Q: What does r2SCAN give for the iron selenide FeSe₂ (P4̄2₁m)?
A: The max. atomic moment is 3.20 μ_B, the magnetization is 0.00 T and the min(E_non-FM) − EFM is -167 meV per magnetic atom.

Task: estimate the r2SCAN result for the rubidium nickel selenide Rb₂NiSe₃ (Pnma).
Answer: net magnetization 0.0 μB/atom